Calculated properties

* Zr2Pd on GaN(10-10): r²SCAN specific interfacial energy -0.49 J/m²
* Ru(0001) in contact with N-terminated TaN(0001) (tungsten carbide structure): r2SCAN+rVV10 reversible work per unit area to separate the interface into two free surfaces 3.74 J/m², work of adhesion W$_{ad}$ (at most 2γ_metal) 3.74 J/m², wetting angle 81 °, interfacial spacing d 1.70 Å
* tetragonal TiH$_{2}$(101) on top of hexagonal PtSb(10-10): r2SCAN+rVV10 work per unit area to separate the interface into two free surfaces 1.04 J/m², shortest interatomic distance across the interface 2.38 Å, work function of TiH$_{2}$ minus that of PtSb -0.48 eV
* hexagonal PtSb(10-11) on top of zinc-blende ZnTe(110): r2SCAN+rVV10 (remark: this method failed a lab check: work of separation) work per unit area to separate the interface into two free surfaces 0.95 J/m²
* ZnSe0.8125Te0.1875/CdS on InP(001): HSE06 with spin–orbit coupling band offset CBM(CdS) − CBM(ZnSe$_{0.8125}$Te$_{0.1875}$) -0.667 eV, band offset VBM(ZnSe$_{0.8125}$Te$_{0.1875}$) − VBM(CdS) 0.890 eV, calculated band gap E$_{g}$ of ZnSe$_{0.8125}$Te$_{0.1875}$ 1.869 eV, calculated band gap E$_{g}$ of CdS 2.092 eV
* substitutional C on Ge or Si sites at the Si$_{0.75}$Ge$_{0.25}$/Si(110) interface, 1.19 × 10¹⁴ atoms per square centimeter: r²SCAN (remark: the alloy is an ordered stand-in) site energy when replacing germanium in the interior of Si$_{0.75}$Ge$_{0.25}$, with the main interface site taken as zero 0.05 eV, site energy when replacing silicon in the interior of Si$_{0.75}$Ge$_{0.25}$, with the main interface site taken as zero 0.13 eV
* cubic ScAl$_{3}$(100)/tetragonal BaSrTi$_{2}$O$_{6}$(110) [perovskite (100)] contact: r2SCAN+rVV10 with HSE06 band edges (remark: this method failed a lab check: a barrier's change between two metals on one substrate) electron barrier height 0.15 eV, hole barrier height 3.15 eV
* PbFCl-type BaHBr(001) on top of cubic CaTe(100): r2SCAN+rVV10 work per unit area to separate the interface into two free surfaces 0.68 J/m², shortest interatomic distance across the interface 2.90 Å, interface dipole barrier 0.12 eV